With rev-vdW-DF2//r²SCAN+rVV10, we obtain for BF₃ on aminated monoclinic HfO₂(001) bearing 3.8 nm⁻² bridging NH₂ and 3.8 nm⁻² bridging OH (adsorbed without dissociation, 0.95/nm²) (remark: not checked against measurements; the surface is metastable, as it has a lower form) an energy of adsorption, negative when adsorption is favorable of -1.38 eV. With rev-vdW-DF2//r²SCAN+rVV10, we obtain for HNMe2 adsorbed on GaN(10-10), with one NH2 on each top Ga and one H on each top N (adsorbed without dissociation, 1.01/nm²) (remark: not checked against measurements) an energy of adsorption, negative when adsorption is favorable of -0.51 eV.